{"compound": "Mn6Al2GaSi3", "space_group": "Immm", "method": "DFT-PBEsol", "average bond length from Ga to its 12 closest atoms [angstrom]": 2.567}
{"compound": "W6Al2GaC3 (tungsten aluminum gallium carbide)", "space_group": "#8", "method": "DFT-r2SCAN", "average bond length from Ga to its 12 closest atoms [angstrom]": 2.847, "average bond length from Al to its 12 closest atoms [angstrom]": 2.848}